Computed values

[rev-vdW-DF2] Ir(CH₂CHCH₂)(CH₂CHCH)_ad on the IrAl(110) facet terminated by both Al and Ir and already bearing AlCl at a surface density of 5.9 nm⁻², cell cross-section 1.02 nm^2 (remark: the layer rearranges into a higher form than its reference, and a lower one may exist; an adsorbed state may be short-lived): d(Ir_ads–Al_surf), shortest = 2.61 Å, minimum Ir-Ir bond length between adsorbate and surface = 2.85 Å, d(C_ads–Ir_surf), shortest = 2.08 Å, longest Ir-C bond length in the adsorbate = 2.26 Å, maximum C-C bond length within the adsorbate = 1.47 Å